| formula | symmetry | system | functional | calculated largest energy gap near the Fermi level [eV] | cell spin magnetic moment [μ_B] | largest local magnetic moment (spin contribution) [μ_B] |
|---|---|---|---|---|---|---|
| InGa₂Al₅N₈ (indium gallium aluminum nitride) | P3m1 | neutral nitrogen monovacancy (site 7 of 8), 64-atom cell | SCAN0 | 1.532 | 1 | 0.070 |